Computed values

We ran HSE06 on an O vacancy with added H and OH near the interface of SiO2 on Si(001) (model 2) (distance from interface 1 into the Si: 0.8 Å) (remark: one site in one model; a lower structure may be missing; not checked against measurements) and found that its binding energy (positive if bound) relative to a free H atom and a free OH radical (charge 0 before and after) is 5.93 eV, its binding energy (positive if bound) relative to a free H atom and a free OH radical (Fermi level at the VBM of Si) is 5.93 eV, its binding energy (positive if bound) relative to a free H atom and a free OH radical (Fermi level at mid-gap of Si) is 5.93 eV and its binding energy (positive if bound) relative to a free H atom and a free OH radical (Fermi level at the CBM of Si) is 5.93 eV.